Computed values

Formula; Space group; Case; Theory; net magnetic moment μ [μB/atom]; measured
Mn3Ge; Pm-3m; spins up-up-down; GGA-PBEsol; 0.3; Mn3Ge (D0_22, I4/mmm): saturation moment per atom 0.23 μB (298 K, composition Mn3.4Ge)
PuTl3; Pm-3m; +3% biaxial strain in the (111) plane; GGA-PBEsol; 0.0; -
Co3PdPt2; Amm2; on the lattice of Co3PdNi2; HSE; 1.2; -
CoSeS; Pmn21; spins ferromagnetic; r²SCAN; 0.3; -